First-principles data

- Ba6Au2AsI3 [C2/m, monoclinic]: r2SCAN+rVV10 E_form -1.35 eV atom⁻¹
- lithium iron iridium oxide (Li4FeIrO6) [C2, monoclinic]: r2SCAN+U energy above the convex hull 18 meV atom⁻¹, D_calc 5.73 g/cc, formation energy per atom including spin-orbit coupling -1.797 eV atom⁻¹
- YTcO4Br [C2/m, monoclinic]: r2SCAN energy above the convex hull 27 meV atom⁻¹, cohesive energy Ec 5.51 eV atom⁻¹, D_calc 4.48 g/cc
- Sr8Sc intermetallic [I4/mmm, tetragonal]: r2SCAN E_form 0.13 eV atom⁻¹
- palladium gallium arsenide (Pd8GaAs2) [Immm, orthorhombic]: r2SCAN (remark: metallic, and in good metals electrons carry most of the heat) bulk-to-shear modulus ratio 3.72, longitudinal wave velocity 4.47 km s⁻¹, shear-wave speed cs 1.99 km s⁻¹, average sound velocity 2.24 km s⁻¹, Debye temperature TD 269 K, κph,min 0.76 W m⁻¹ K⁻¹
- Ac2NTeF [I-4m2, tetragonal]: r2SCAN+rVV10 actinium 6d occupation number per atom 1.5, actinium 6d band centre (filled states only, valence band top at zero) -3.24 eV, actinium 5f occupation number per atom 0.5, actinium 5f band centre (filled states only, valence band top at zero) -2.94 eV, nitrogen 2p occupation number per atom 3.8, nitrogen 2p band centre (filled states only, valence band top at zero) -1.13 eV
- Y4Ru3Zn intermetallic [P4/mmm, tetragonal]: r2SCAN shear modulus 47.9 GPa, Young's modulus E 125 GPa, transverse contraction ratio 0.30, D_calc 7.45 g/cc, hydrostatic bulk modulus 104 GPa, elastic anisotropy (universal index) 0.10
- CaYb(CN2)I2 [Cm]: r2SCAN+rVV10 Ca-site Vzz -1.46 ×10²¹ V/m², EFG asymmetry parameter η at the Ca site 0.93, size of the Ca NMR quadrupolar coupling CQ 1.44 MHz, highest-frequency Ca NQR line 0.280 MHz, Yb-site Vzz 8.84 ×10²¹ V/m², EFG asymmetry parameter η at the Yb site 0.87
- La4GaSe3 [Pm-3m]: r2SCAN+rVV10 average volume per atom 28.7 Å^3/atom
- barium neptunium oxide (Ba2Np2O7) [Imma, orthorhombic]: r2SCAN effective mass of electrons 3.50 mₑ
- RbBiP2S6 [P21, monoclinic]: r2SCAN+rVV10 shifted to the HSE06 gap n(0) 2.49, high-frequency relative permittivity 6.20, n(589 nm) 2.67, double refraction at long wavelengths 0.056, refractive-index anisotropy at 589 nm 0.062, Vd 11
- La4Co3 intermetallic [R-3m, rhombohedral]: r2SCAN La-5d N(EF) per eV per La atom 0.27, La-4f N(EF) per eV per La atom 0.043, Co-3d N(EF) per eV per Co atom 0.24